We ran harmonic transition-state theory on RPBE//rev-vdW-DF2 on the bimolecular surface reaction of RuOF<sub>4</sub> and BH<sub>2</sub> adsorbates to RuOF<sub>3</sub> and BH<sub>2</sub>F adsorbates on the (0001) face of ruthenium and found that its log10 of the forward rate constant in s⁻¹ at 200 °C, per site at unit coverages is 7.4, its log10 of the forward rate constant in s⁻¹ at 300 °C, per site at unit coverages is 8.4 and its log10 of the forward rate constant in s⁻¹ at 400 °C, per site at unit coverages is 9.2. We ran harmonic transition-state theory on r²SCAN+rVV10//rev-vdW-DF2 on the reaction Mo(CH2CHCH2)Cp(CO)2* + H* → Mo(CH2CHCH2)(CO)2* + CpH* on Mo(110) precovered with 4.6 H per nm² (surface cell area 1.75 nm²) (remark: the same calculation in rev-vdW-DF2 missed its lab check on clean surfaces' barriers; a bond is so stretched that an adsorbate may be little more than its pieces; an adsorbed state may be short-lived; the barrier may be far too high, as the path may not begin at the reactant's lowest pose; the barrier may be too low, as DFT didn't follow the whole path; DFT didn't follow the whole path; may be too fast, as any rise to the separated fragments isn't counted) and found that its log10 of the forward rate constant in s⁻¹ at 200 °C, per site at unit coverages is -20.9, its log10 of the forward rate constant in s⁻¹ at 300 °C, per site at unit coverages is -14.9 and its log10 of the forward rate constant in s⁻¹ at 400 °C, per site at unit coverages is -10.7.